BEEF-vdW gives monoclinic Pb2Zn2STe2Se (Pm, monoclinic) an average volume per atom of 30.9 Å³/atom.
PBEsol predicts that Hg2InAlI4 (P1) (+0.75% biaxial strain in the (001) plane) has an average volume per atom of 37.1 Å³/atom.